Calculated properties

orthorhombic SrMg2AsP in Cmme, 2 + 2 superlattice by r2SCAN => ΔH_f -1.02 eV per atom
MnV2Mo in Immm by r2SCAN => ΔH_f -0.03 eV per atom
chalcopyrite CuTlSe2 by PBEsol => ΔH_f -0.20 eV per atom; vs expt.: formation enthalpy = -97.2 kJ/mol (298 K, EMF)
orthorhombic CdHgSn2Se2 in Pmma, 2 + 2 superlattice by SCAN (remark: doubtful: it includes the strain energy of another functional's geometry) => ΔH_f -0.21 eV per atom
trigonal ZrNbC in P3m1, 1 + 1 superlattice by HSE06 (remark: doubtful: it includes the strain energy of another functional's geometry) => ΔH_f -0.64 eV per atom
InBiTeSe in R3m, 1 + 1 superlattice by HSE06 => ΔH_f -0.33 eV per atom
trigonal BaInSnH in P3m1 by HSE06 => ΔH_f -0.53 eV per atom
tetragonal AgScS2 in I-42d by HSE06 => ΔH_f -1.28 eV per atom
tetragonal NbWFe2Co8 in P-4m2, 1 + 1 superlattice by r2SCAN (remark: doubtful: it includes the strain energy of another functional's geometry) => ΔH_f 0.05 eV per atom
tetragonal Pt6AgAu in P4/mmm, 1 + 1 superlattice by vdW-DF-cx => ΔH_f 0.05 eV per atom
Y2Co3Ru3Ni4 in P6/mmm, 2 + 2 superlattice by PET-OMat-S (machine-learned potential) => ΔH_f -0.13 eV per atom
cubic HfPdNiGa in F-43m by RPA@r²SCAN => ΔH_f -0.61 eV per atom
orthorhombic Au3Sn in Imm2 by r2SCAN => ΔH_f 0.01 eV per atom
monoclinic Hf4Mo in C2/m by MACE-MPA-0 (machine-learned potential) => ΔH_f 0.04 eV per atom
orthorhombic Ba2LiCuAs2 in Amm2, 2 + 2 superlattice by r2SCAN => ΔH_f -0.95 eV per atom
orthorhombic PdAgAuSe in Amm2, 1 + 1 superlattice by PET-OMAD-S (machine-learned potential) => ΔH_f -0.04 eV per atom
tetragonal Sc2HfIn in P4/mmm by PBEsol => ΔH_f -0.26 eV per atom
Sr2AgMg in P21/m by r²SCAN+D3(BJ) => ΔH_f -0.12 eV per atom
trigonal Pd4TeS in P-3m1, 2 + 2 superlattice by r2SCAN => ΔH_f -0.18 eV per atom
MgAu2Ga in P63/mmc by PET-OMAD-S (machine-learned potential) => ΔH_f -0.45 eV per atom
monoclinic Al6N3P2As in Pm by r2SCAN => ΔH_f -0.90 eV per atom
hexagonal Ti5V in P-62m by TM (remark: doubtful: it includes the strain energy of another functional's geometry) => ΔH_f 0.08 eV per atom
monoclinic AgCdInS3 in Cm by r2SCAN => ΔH_f -0.64 eV per atom
hexagonal V4C2SnGe in P-6m2, 1 + 1 superlattice by r2SCAN => ΔH_f -0.48 eV per atom